Q: What does hybrid DFT (HSE06) give for BiMg2KRbSb (Amm2, no. 38) (remark: doubtful: it includes the strain energy of another functional's geometry)?
A: The energy relative to the Imm2 order is 0.177 meV/atom.

Q: What does SCAN+rVV10 give for CsTlTcFCl5 (P4mm) (remark: doubtful: it includes the strain energy of another functional's geometry)?
A: The energy relative to the Imm2 order is -11.61 meV/atom.

Q: What does r2SCAN+rVV10 give for HgCdMgS3 (C2221, no. 20) (remark: doubtful: it includes the strain energy of another functional's geometry)?
A: The energy relative to the Imm2 order is -0.425 meV/atom.

Q: What does Stillinger-Weber (force field) give for Hg3S2Te (Cm, no. 8)?
A: The energy relative to the Imm2 order is 0.000 meV/atom.

Task: estimate the hybrid DFT (HSE06) result for In2AsPS6 (Pmmm, no. 47).
Answer: energy relative to the Imm2 order 0.336 meV/atom

Q: What does DFT (r2SCAN) give for CdPb2S2Se (Immm, no. 71)?
A: The energy relative to the Imm2 order is 5.549 meV/atom.

Q: What does DFT (PBEsol) give for CsBH2F2 (P-4m2, no. 115) (Pmm2 ordered phase, 0% dissimilar pairs)?
A: The energy relative to the Imm2 order is -70.63 meV/atom.

Q: What does hybrid DFT (HSE06) give for TaMoTiC3 (C2/m, no. 12) (remark: doubtful: it includes the strain energy of another functional's geometry)?
A: The energy relative to the Imm2 order is 3.567 meV/atom.

Q: What does r2SCANh give for PdRb2SSe (C2/m, no. 12) (C2/m ordered phase, 50% dissimilar pairs) (remark: doubtful: it includes the strain energy of another functional's geometry)?
A: The energy relative to the Imm2 order is -0.816 meV/atom.

Task: estimate the hybrid DFT (HSE06) result for Ta3ZrMg5 (C2/c, no. 15) (remark: doubtful: it includes the strain energy of another functional's geometry).
Answer: energy relative to the Imm2 order 0.654 meV/atom

Task: estimate the DFT (r2SCAN) result for Na3BrI2 (P1, no. 1) (P1 ordered phase, 50% dissimilar pairs) (remark: doubtful: it includes the strain energy of another functional's geometry).
Answer: energy relative to the Imm2 order 1.970 meV/atom

Task: estimate the DFT-LDA result for CdHg3MgSe5 (C222) (remark: doubtful: it includes the strain energy of another functional's geometry).
Answer: energy relative to the Imm2 order 1.166 meV/atom

Q: What does DFT-LDA give for Zr2SrBaO6 (Pmma, no. 51) (Pmma ordered phase, 33% dissimilar pairs) (remark: doubtful: it includes the strain energy of another functional's geometry)?
A: The energy relative to the Imm2 order is -0.425 meV/atom.

Q: What does HSE06+D3(BJ) give for W2SSe3 (C2/m) (remark: doubtful: it includes the strain energy of another functional's geometry)?
A: The energy relative to the Imm2 order is 0.070 meV/atom.

Q: What does hybrid DFT (HSE06) give for MoTi4GeSi2 (Cmcm, no. 63) (remark: doubtful: it includes the strain energy of another functional's geometry)?
A: The energy relative to the Imm2 order is -61.91 meV/atom.

Task: estimate the MACE-MPA-0 (machine-learned potential) result for PbSnMgTe3 (C2/m) (C2 order with 57% unlike pairs) (remark: doubtful: a label or description may not fit the structure that was computed).
Answer: energy relative to the Imm2 order -5.316 meV/atom

Q: What does HSE12s give for CuZnMg5Ca (C2/m, no. 12) (remark: doubtful: it includes the strain energy of another functional's geometry)?
A: The energy relative to the Imm2 order is 1.138 meV/atom.

Q: What does vdW-DF3-opt1 give for Pb4Se3Te (Pmmm, no. 47) (remark: doubtful: it includes the strain energy of another functional's geometry)?
A: The energy relative to the Imm2 order is -4.314 meV/atom.

Task: estimate the SOGGA result for Ag2GeS3 (P1, no. 1) (remark: doubtful: it includes the strain energy of another functional's geometry).
Answer: energy relative to the Imm2 order 104.7 meV/atom

Q: What does TPSS give for Al5P2AsSb2 (P1, no. 1) (remark: doubtful: it includes the strain energy of another functional's geometry)?
A: The energy relative to the Imm2 order is -10.03 meV/atom.

Q: What does MACE-MPA-0 (machine-learned potential) give for Li2GeTe3 (P1, no. 1)?
A: The energy relative to the Imm2 order is 25.75 meV/atom.

Task: estimate the hybrid DFT (HSE06) result for Zn2SnCd2Te5 (P1, no. 1) (Cm ordered phase, 37% dissimilar pairs) (remark: doubtful: it includes the strain energy of another functional's geometry).
Answer: energy relative to the Imm2 order -3.374 meV/atom

Q: What does DFT (r2SCAN) give for Cd2RbCsSbAs (P4mm, no. 99)?
A: The energy relative to the Imm2 order is 5.268 meV/atom.

Q: What does DFT-LDA give for antimony arsenide (Pmma, no. 51) (Pmma ordered phase, 33% dissimilar pairs) (remark: doubtful: it includes the strain energy of another functional's geometry)?
A: The energy relative to the Imm2 order is 81.51 meV/atom.